B2NAs [#187] was studied in rev-vdW-DF2, where its lattice parameter along the a axis equals 3.055 Å, its crystal density equals 3.420 g/cc and its nearest-neighbor distance averaged over all atoms equals 1.764 Å. ordered In0.5Ga0.5P0.5Sb0.5 [#156] was studied in DFT (PBE), where its lattice parameter along the a axis equals 4.290 Å, its length of lattice vector c equals 7.065 Å, its crystal density equals 4.975 g/cc, its nearest-neighbor distance averaged over all atoms equals 2.518 Å, its minimum distance from Sb to its nearest neighbors equals 2.657 Å and its d_max from Sb to its first coordination shell equals 2.868 Å. CsInMoWO8 [#156] was studied in DFT (PBE), where its bulk modulus B equals 22 GPa. B2NP [#25] (at 1 GPa) was studied in HSE06@PBE, where its computed direct gap E_g,dir equals 2.227 eV. GaAl2BN4 [P3m1] was studied in DFT (PBEsol), where its average electron effective mass equals 0.33 mₑ. ordered InP0.5As0.5 [#160] was studied in DFT (PBE), where its bulk modulus B equals 53 GPa. Within PBE+D3(BJ), ordered SnS1.25Te0.75 [#8] (+3% biaxial strain in the (100) plane, other dimensions held) is found to have a density of states within about 0.4 eV of the Fermi energy of 0.221 states/eV per atom, a strain energy of 16.35 meV atom⁻¹ and a mean in-plane normal stress in the tension-positive convention of 3.170 GPa. Within DFT (PBE), Mg3CdZn2Se6 [#156] (+2.25% shear strain between [1-100] and [0001]) is found to have a lowest ω_opt(Γ) (< 0 if imaginary) of 24.94 cm^-1.